We ran PBE on orthorhombic Co2HfMoSi2 (space group Pmc21, #26) (-1.5% (001) biaxial strain) and found that its density of electronic states g(E) within roughly 0.4 eV on either side of the Fermi level is 0.553 states/eV per atom, its elastic strain energy is 7.480 meV per atom and its average in-plane stress (σ_xx + σ_yy)/2 (tensile > 0) is -5.971 GPa. When hexagonal Se6SiW6Zn (space group P-6, #174) (under uniaxial strain of +2.25% in the [0001] direction, other dimensions fixed) is calculated with PBE, the density of electronic states g(E) within roughly 0.4 eV on either side of the Fermi level is 0.320 states/eV per atom, the elastic strain energy is 7.697 meV per atom and the longitudinal stress in uniaxial tension (+) or compression (−) is 5.791 GPa. When rhombohedral Pb7Pt4Sb (space group R3, #146) is calculated with revTPSS, the density of electronic states g(E) within roughly 0.4 eV on either side of the Fermi level is 0.487 states/eV per atom. When hexagonal Mo3S8Ta (space group P-6m2, #187) (+4.5% (0001) biaxial strain) is calculated with LDA, the density of electronic states g(E) within roughly 0.4 eV on either side of the Fermi level is 0.206 states/eV per atom. We ran r2SCAN on trigonal N2TiZr (space group P3m1, #156) and found that its density of electronic states g(E) within roughly 0.4 eV on either side of the Fermi level is 0.378 states/eV per atom. When tetragonal As4Ba2Fe2OTi2 (space group I4/mmm, #139) ([001]–[110] shear strain: +6.75%) is calculated with PBE, the density of electronic states g(E) within roughly 0.4 eV on either side of the Fermi level is 0.650 states/eV per atom. When rhombohedral Co3GeS2Sn (space group R-3m, #166) (ferromagnetic) is calculated with LDA, the density of electronic states g(E) within roughly 0.4 eV on either side of the Fermi level is 0.581 states/eV per atom. We ran LDA on bcc elemental silicon and found that its density of electronic states g(E) within roughly 0.4 eV on either side of the Fermi level is 0.454 states/eV per atom and its total energy with respect to the Pm-3m structure is 170.3 meV per atom. When trigonal Al2C4Nb3Ti3 (space group P-3m1, #164) (+3% (0001) biaxial strain) is calculated with r2SCAN, the density of electronic states g(E) within roughly 0.4 eV on either side of the Fermi level is 0.303 states/eV per atom. When V2InO4 (space group Fd-3m) is calculated with PBE+rVV10L+U (remark: not the ground state), the density of electronic states g(E) within roughly 0.4 eV on either side of the Fermi level is 0.523 states/eV per atom, the spin polarization near the Fermi level is 91.14 % and the largest single-site spin moment (m_max) is 2.247 Bohr magnetons. We ran PBEsol on Ti2Nb3VN6 (space group P3m1) and found that its density of electronic states g(E) within roughly 0.4 eV on either side of the Fermi level is 0.494 states/eV per atom. We ran optB88-vdW on monoclinic C3Hf8N3 (space group C2/m, #12) and found that its density of electronic states g(E) within roughly 0.4 eV on either side of the Fermi level is 0.444 states/eV per atom.